| crystal | symmetry | case | method | maximum site-projected spin moment [Bohr magnetons] |
|---|---|---|---|---|
| Sr2VSO6 | No. 2 | - | r2SCAN | 1.830 |
| H12CuSnN2O6 | P-1 | -1.5% biaxial strain in the (100) plane | PBEsol+D3(BJ) | 0.598 |